Computed values

DFT-PBE predicts that CaBaZr2O6 in P4/mmm has a volume of 14.6 Å³/atom.

DFT-PBEsol predicts that Ga2AlP3 in P3m1 has a bulk modulus of 85 GPa.

SevenNet-0+D3(BJ) (machine-learned potential) predicts that Ge4N4SO in Cm (remark: without LO-TO splitting) has a highest zone-center phonon frequency of 835 cm-1.

DFT-HSE06 gives indium aluminum oxide (InAlO₃) in R3c a theoretical smallest direct gap of 3.878 eV.

DFT-PBE gives FePtPdNi in Pmmm (-1% uniaxial strain along [001]) a longest distance from Pd to its first shell of neighbours of 2.718 Å and a mean transverse strain of 0.368 %.

DFT (LDA) predicts that a freestanding sheet of BiSbSe₃ (-1% uniaxial strain along a shortest lattice vector) (remark: doubtful) has an electron affinity of 5.21 eV.

SCAN gives bismuth diselenide (BiSe₂) in P6₃/mmc a density of states within about 0.2 eV of the Fermi level of 0.757 states/eV per atom.

PBE+D3(BJ) predicts that GaIn₃Te₂Se₂ in P3m1 (+3% biaxial strain in the (0001) plane, other dimensions held) has a mean distance to the nearest neighbour of 2.717 Å, a shortest distance from Ga to its first shell of neighbours of 2.639 Å and a longest distance from Ga to its first shell of neighbours of 2.737 Å.